First-principles data

With harmonic transition-state theory on optB88-vdW//rev-vdW-DF2, we obtain for the reaction IrCp(CO)2* → Ir(cyclo[CCHCHCHCH])(CO)2* + H* on Ir(111) precovered with 3.7 NH per nm² (1.61 nm² cell) (remark: the same calculation in rev-vdW-DF2 missed its lab check on clean surfaces' barriers; an adsorbate's ring lies on the surface, and has nearly left its metal; the layer has a lower arrangement that the search missed; the layer rearranges into a higher form than its reference, and a lower one may exist; the search may have missed a lower arrangement of the layer; may be too fast, as any rise to the separated fragments isn't counted) a log10 k_fwd (s⁻¹) at 200 °C of 3.9, a log10 k_fwd (s⁻¹) at 300 °C of 5.6 and a log10 k_fwd (s⁻¹) at 400 °C of 6.7.